HSE06 hybrid DFT gives HfTiS2 (space group Imm2) (remark: doubtful: it includes the strain energy of another functional's geometry) a formation energy referenced to the P-6m2 phases of TiS and HfS of 14.85 meV per atom.